β-Si₃N₄(0001) with OH and NH coverages of 6.0 and 6.0 nm⁻², band of the N-H stretch of weakly hydrogen-bonded NH bonded to two Si (one mode per cell) at the reacting site after the step O-H* + SiMe3(NMe2) → O-SiMe3* + HNMe2, 1.5 nm² supercell | r2SCAN+rVV10 (remark: such values missed their lab check in r2SCAN+rVV10; the product may have lower forms; rough for a hydrogen-bonded group) | anharmonic wavenumber estimated from a Morse potential 3374 cm⁻¹
amorphous SiO₂ with a surface OH density of 4.1 nm⁻², band of the O-H stretch of hydrogen-bonded OH bonded to Si (the 2nd highest in wavenumber of 3 such; one mode per cell) at the reacting site after the step O-H* + SiMe3(OMe) → O-SiMe2(OMe)* + CH4, 1.5 nm² supercell | r2SCAN+rVV10 (remark: such values missed their lab check in r2SCAN+rVV10; one small patch, and a learned potential made the glass; the product may have lower forms; rough for a hydrogen-bonded group) | anharmonic wavenumber estimated from a Morse potential 3112 cm⁻¹